DFT results

Hf2PtNi (P21/m); DFT-r2SCAN; formation enthalpy: -0.88 eV atom⁻¹